Simulation summary

| compound | case | method | remark | quadrupole coupling C_Q of ¹¹⁵In [MHz] | field-gradient asymmetry η |
|---|---|---|---|---|---|
| low-density a-InGaZnO4 (ρ = 4.75 g/cm³) | In atom (bonded to 5 O; 3.79 Å from the defect) at an O vacancy (charge +2; the missing O was bonded to 2 In and 1 Ga; nearest metals Ga at 1.7 Å, In at 2.5 Å, In at 2.7 Å, Zn at 3.1 Å and In at 3.4 Å) | r2SCAN | such values missed their lab check, which had only other elements; a learned potential made the glass | 198 | 0.80 |